First-principles data

When CuAlGeTe4 [I-4, No. 82] is calculated with r2SCAN+rVV10, the average phonon frequency of the Cu atoms is 123 cm^-1, the average phonon frequency of the Al atoms is 280 cm^-1, the average phonon frequency of the Ge atoms is 178 cm^-1 and the average phonon frequency of the Te atoms is 107 cm^-1.

We ran r2SCAN on δ-FeAl3Si2 [Pbcn, No. 60] and found that its electron-phonon resistivity at 300 K is 74.0 uOhm cm.